DFT results

[PBE+D4] InGaTe2 in P-6m2: formation energy per atom = -0.28 eV per atom